Computed values

Ca3AuIn3Ge2 (P31m, no. 157), Au_In (q = 0) defect, calculated in a cell of 27 atoms by HSE06 → density of states within about 0.4 eV of the Fermi level 0.208 states/eV per atom
MgHgS2 (Pna21, no. 33) by HSE06 → calculated band gap 2.36 eV